Compound & System & Theory & Remark & Shift of the vacuum level from the unmodified surface, relative to the potential deep in the slab [eV] \\
\hline
clean p(2×2)-reconstructed Si(100) surface with asymmetric (buckled) dimers after uptake of 10.2 H atoms/nm² & periodic surface cell, 1.18 nm² in area & HSE06//r2SCAN+rVV10 & a rebuilt layer, which a real surface needn't reach; r2SCAN+rVV10 missed its lab check on level shifts & -0.37 \\
rearranged amorphous SiO$_2$ surface with free OH at an adsorbed HF coverage of 5.5 nm⁻² & periodic surface cell, 1.45 nm² in area & r2SCAN+rVV10 & a rebuilt layer, which a real surface needn't reach; one patch of a glass that a learned potential made & 0.18 \\
rearranged, initially bare monoclinic HfO$_2$(001) surface in which 5.7 O atoms per nm² have each been replaced by 2 Br & periodic surface cell, 1.05 nm² in area & HSE06//r2SCAN+rVV10 & a rebuilt layer, which a real surface needn't reach & 0.48 \\
(10$\bar{1}$0)-oriented β-phase Si$_3$N$_4$ with 3 Cl in place of each of 3.0 N atoms per nm² of its originally bare surface & periodic surface cell, 1.32 nm² in area & RPBE//r2SCAN+rVV10 & a rebuilt layer, which a real surface needn't reach; this coverage is unstable against its neighbours, or a lower structure was missed & 0.00 \\
hydroxylated wurtzite ZnO(0001) with 5.6 bridging OH per nm², after adsorbing 1.8 HCl per nm² & periodic surface cell, 1.08 nm² in area & rev-vdW-DF2//r2SCAN+rVV10 & a rebuilt layer, which a real surface needn't reach; the polar slab has an unscreened field & 1.37 \\
rearranged, fluorinated ($\bar{1}$11) surface of monoclinic ZrO$_2$ with fluorine on it, after exchange of 1.5 oxygen atoms per square nanometer for 2 F each & periodic surface cell, 1.33 nm² in area & RPBE//r2SCAN+rVV10 & a rebuilt layer, which a real surface needn't reach & -0.44 \\
initially bare rutile TiO2(110), after replacing 3.5 O per nm² by 2 Cl each & 1.15 nm² cell & HSE06//r2SCAN+rVV10 & sensitive to the slab's thickness & 1.11 \\